Simulation summary

La₃Zn₂Si in P4/mmm by optB88-vdW -> electronic density of states near the Fermi level (within about 0.2 eV) 1.067 states/eV per atom